When a free-standing (-111) film of 6 cation layers cut from monoclinic (P21/c) HfO2 (bare, doped with 2 Gd for Hf and 1 O vacancy per 44 Å² cell, dopants in the outermost cation layer) is calculated with LDA on r2SCAN+rVV10 geometries (remark: not checked against measurements), the ΔE_sol (host + bixbyite Gd2O3 → doped host + monoclinic HfO2) is -0.500 eV per Gd and the change in vacuum-level discontinuity on dopant incorporation (surface near the dopants minus remote surface) is -1.14 eV.